DFT results

Q: What does r2SCAN+rVV10 give for the reaction Si-CH3 + HBr → Si-Br + CH4 of one molecule with one Si-CH3 bond in amorphous carbon-doped silicon oxide (SiCOH) with a methyl/Si molar ratio of one third (represented by Si30C10O55H30) (at one 1.84 Å bond picked for a low product, with the attacked Si bonded to 3 O and 1 C, and the leaving C to 3 H and 1 Si at angles of 111°, 111° and 111° to the bond, in the product) (remark: the glass is a bond-switching model)?
A: The d(Si–Br) between the attacked atom and the Br from the molecule is 2.21 Å.

Q: What does rev-vdW-DF2 give for SiHCl3* → SiHCl2* + Cl* on F-precovered, Si-terminated NbSi2(10-12) (11.7 F/nm²) (periodic surface cell of 1.53 square nanometres) (remark: the layer has a lower arrangement that the search missed; the barrier may be too high, as the path starts above the reactants' lowest state; the surface itself rearranges; counts from the reactant's rearranged layer; the top may be too high, as its layer is in a higher form than the reactant's; may include a further rebuilding of the surface)?
A: The TS Si···Cl distance (bond cleavage) is 2.33 Å, the rigid-slab imaginary frequency at the first-order saddle point, given as a positive number is 121 cm^-1, the transition-state net Bader charge of the adsorbate is -0.19 e and the zero-point energy correction to the forward activation energy is -0.03 eV.

Q: What does r2SCAN give for an O atom (bonded to 2 Ga and 1 Zn; to 2 Ga and 2 Zn without the defect; 2.68 Å from the defect) at an O vacancy holding one H (charge +1; as H on metal; the missing O was bonded to 1 Ga and 2 Zn; nearest metals Zn at 1.7 Å, Zn at 1.8 Å, Ga at 2.9 Å, Zn at 3.0 Å and Zn at 3.5 Å) in a-GaZnO (Ga:Zn = 1:5) (remark: such values missed their lab check; a learned potential made the glass)?
A: The ¹⁷O C_Q is 4.47 MHz and the EFG asymmetry parameter η is 0.68.

Task: estimate the HSE06 on r2SCAN geometries result for P on S's site at the S core of the 30° Shockley partial in ZnS (space group F-43m) (Burgers vector 1/6⟨112⟩, line along ⟨110⟩, glide plane (111), core structure: glide set, unreconstructed, one defect per 15.2 Å of line) (remark: the same calculation in r2SCAN missed its lab check in Si; includes the potential of a charged line, which depends on the cell).
Answer: binding energy to the dislocation (positive = attractive) at a Fermi level 1.42 eV above the VBM 1.71 eV and binding energy to the dislocation (positive = attractive) at a Fermi level 3.14 eV above the VBM -0.31 eV

Task: estimate the rev-vdW-DF2//r2SCAN+rVV10 result for the reaction AlCl3(g) → AlCl2* + Cl* (dissociative adsorption; AlCl2 goes to the N rest atom and Cl to the Al adatom) at an adatom and the nearest rest atom (bare Al and bare N) on clean 2×2-reconstructed AlN(000-1) with aluminum adatoms (computational cell spanning 1.00 nm^2) (remark: r2SCAN+rVV10 missed its lab check on barriers).
Answer: ΔE‡ relative to the adsorbed reactants 0.52 eV, relative energy of the TS (separated reactants = 0) -4.51 eV and ΔE‡_rev 1.19 eV

Task: estimate the optB88-vdW//rev-vdW-DF2 result for (CH3)3CNH2 adsorbed on the MeCp-precovered Ru(0001) surface (1.9 MeCp/nm²) (periodic surface cell of 1.59 square nanometres) (remark: the same calculation in rev-vdW-DF2 missed its lab check on clean surfaces).
Answer: adsorption energy ΔE_ads (exothermic negative) -1.24 eV

Q: What does r2SCAN+rVV10 give for an O atom (bonded to C; O-C 1.14 Å; one of 2 alike) of intact adsorbed dicobalt hexacarbonyl tert-butylacetylene on pristine (0001) facet of β-phase Si3N4 (areal coverage of 0.67 per square nanometer) (remark: the surface is metastable, as it has a lower form; partly dissociated, with a bond stretched by over 18%; at best metastable, as a reacted form is lower; a bond of the surface opens)?
A: The height above the topmost non-hydrogen atom of the adsorbate-free surface is 3.6 Å.

Task: estimate the LAK on r2SCAN geometries result for an O atom (bonded to 2 Ga and 1 Zn; 2.65 Å from the defect) at interstitial H (charge -1; as a hydroxyl; nearest metals Zn at 2.5 Å, Ga at 2.5 Å, Zn at 2.6 Å, Ga at 2.7 Å and Zn at 2.8 Å) in amorphous Ga-Zn oxide (Ga:Zn = 1:2) (remark: such values missed their lab check; a learned potential made the glass; it may ionize in a larger cell; metals trap two of the electrons, and in HSE06 such forms are almost never as stable as charge +1).
Answer: ¹⁷O C_Q 4.63 MHz